## Al2SbAs [P-4m2], O on As's site, an ordered alloy
r²SCAN+rVV10 with HSE06 band edges results
remark: spin-orbit coupling matters here, and is left out; this method missed its lab check
(-/+) transition level above the valence band: 0.74 eV
(-/+) transition level below the conduction band: 0.59 eV

## In3AlAs4 [P-43m, no. 215], rhenium-on-indium substitution, an ordered alloy
hybrid DFT (HSE06) results
remark: spin-orbit coupling matters here, and is left out; less sure for a partly filled d or f shell; a charge may not be stable
(+/2+) double donor level above the valence band: 0.12 eV
(+/2+) double donor level below the conduction band: 0.92 eV